Simulation summary

HF2⁻-mediated Sn–O bond scission in the SnO2 model cluster Sn(OH)3-OSn(OH)3 in water (3 further explicit waters, etchant at 1 mol/L, a path on which the metal first binds the new group) was studied in PBE0-D3(BJ)/SMD//B3LYP-D4 (remark: this method missed its lab check; includes the metal's uptake of water; the metal may hold too few waters; forms with a further bridge, which can be much lower, were left out), where its free energy of the product complex with respect to the isolated reactants at 25 °C equals -109.6 kJ mol⁻¹.